First-principles data

* interstitial C near the interface of nitrided SiO2 on the polar faces of 4H-SiC, 2.2 Å into the amorphous SiO2 from interface 2, the C face, (000-1), of 4H-SiC against nitrided SiO2, bonded to 1 O + 1 Si at charge +2, bonded to 1 O + 2 Si at charge -2: TASK (remark: one site in one model; includes a wider rearrangement of the stack; its rebonding leaves an atom further out short of a bond; the defect moves or rebonds away from this site; not converged with the cell's size; the same calculation in HSE06 missed its lab check) defect level (0/-2) above EV of 4H-SiC 2.91 eV